{"formula": "In7AlP8", "sg": "F-43m", "case": "(311) surface", "xc": "r2SCAN+rVV10", "surface formation energy [J m⁻²]": 1.07}
{"formula": "Si2Te3", "sg": "P-31m", "xc": "r2SCAN+D4", "cell volume per atom [Å³/atom]": 28.5}